CrGeON [Pmc2<sub>1</sub>, No. 26] / DFT-r2SCAN / EFG V<sub>zz</sub> (N) -6.12 ×10²¹ V/m² / electric field gradient asymmetry η at the nitrogen nucleus 0.68 / magnitude of the N quadrupole coupling constant 3.02 MHz / highest zero-field quadrupole resonance frequency of the N nuclei 2.78 MHz
CePt<sub>4</sub>B [P6/mmm, No. 191] / DFT-r2SCAN / mean Bader effective charge Q<sub>B</sub> of Ce 1.72 e / mean Bader effective charge Q<sub>B</sub> of Pt -0.51 e / mean Bader effective charge Q<sub>B</sub> of B 0.31 e
Y2NS [P63/mmc] / DFT-r2SCAN / L* (CIELAB colour) 63 / redness (a*) -4 / b* 14 / CIELAB chroma C* 14
CaRu<sub>2</sub>Ge<sub>2</sub> [Fddd, No. 70] / DFT-r2SCAN / optical absorption per unit volume of a small spherical particle in water between 400 and 700 nm 14 μm²/μm³ / optical absorption per unit volume of a small spherical particle in water between 700 and 1350 nm 6.7 μm²/μm³